DFT (r2SCAN) run on intermetallic Mg₂PdAu₆ (C2/m), Pb at the Mg position (Pb_Mg), 1 in 8 finished: density of states within about 0.4 eV of the Fermi level = 0.280 states/eV per atom